Computed values

| Formula | Symmetry | Case | Method | Remark | Substitution energy E_sub [eV] |
|---|---|---|---|---|---|
| ZnCu2SiS2Te2 | C2 | Se substitutional on Te, 1 in 8 | SevenNet-l3i5 (machine-learned potential) | - | -0.51 |
| InPt7 | Fm-3m | Ag substitutional on In, 1 in 4 | r2SCAN+SOC | doubtful: it includes the strain energy of another functional's geometry | 1.37 |